First-principles data

formula; space group; system; measured; method; remark; result
W2SnS6; P3m1, no. 156; As_S defect (site 3 of 6), 1 in 24; -; LDA; doubtful: it includes the strain energy of another functional's geometry; substitution energy 1.9 eV
cuprite (cuprous oxide); -; -; formation enthalpy = -168.6 kJ/mol (cuprite, 298 K); PBE+D3; doubtful: it includes the strain energy of another functional's geometry; energy of formation -0.3 eV/atom
ordered Ge0.5SiSn0.5C; I-4m2, no. 119; -; -; PET-MAD-S 1.6 (machine-learned potential); -; lowest optical phonon at the zone centre (negative if imaginary) 138.9 cm⁻¹
(10-10)-oriented ordered CsCl0.5I0.5 surface; R-3m, no. 166; 10.1 Å film; -; LDA; -; "mean distance to the nearest neighbour 3.346 Å; distance between the film's outermost nuclei 9.563 Å; shortest distance between two atoms 3.138 Å"